Simulation summary

1. (VO)2(SeO3)2·5H2O [C2/c, #15]: HSE06 calculated band gap 3.80 eV